First-principles data

Ir2ZnB2 [I4/mmm] / revTPSS / ρ 14.42 g/cm^3 / DOS at the Fermi level 0.24 per eV per atom